DFT results

ZnCu2Ag12 (Immm, orthorhombic); MACE-MPA-0 (machine-learned potential); transverse elastic wave velocity in the polycrystal: 1.554 km/s; ΘD (elastic): 202.8 K
CuAgGeS3 (P1, triclinic); PET-OMAD-S (machine-learned potential); transverse elastic wave velocity in the polycrystal: 2.152 km/s; ΘD (elastic): 267.4 K
Hf2TaNb3W2Si4 (Pm, monoclinic); r2SCAN; transverse elastic wave velocity in the polycrystal: 3.183 km/s; ΘD (elastic): 416.6 K
Sc6Ru3Ir2 (Immm, orthorhombic); r2SCAN; transverse elastic wave velocity in the polycrystal: 2.441 km/s; ΘD (elastic): 313.0 K
Cu4Zn2Sn2Se3STe4 (Cm, monoclinic); PET-MAD-S 1.6 (machine-learned potential); transverse elastic wave velocity in the polycrystal: 2.020 km/s; ΘD (elastic): 228.8 K
FeCoNi3 (R3m, rhombohedral); r2SCAN; transverse elastic wave velocity in the polycrystal: 3.172 km/s; ΘD (elastic): 477.8 K
Cd6Te5Se (I222, orthorhombic); MACE-MPA-0 (machine-learned potential); transverse elastic wave velocity in the polycrystal: 1.639 km/s; ΘD (elastic): 173.6 K
Li2ScSbS4 (P2/m, monoclinic); PBEsol; transverse elastic wave velocity in the polycrystal: 3.153 km/s; ΘD (elastic): 392.9 K